Computed values

We ran DFT (r2SCAN) on tetragonal ordered BaMg$_{0.5}$Zn$_{0.5}$ (P4/mmm) and found that its formation energy per atom is -0.07 eV/atom.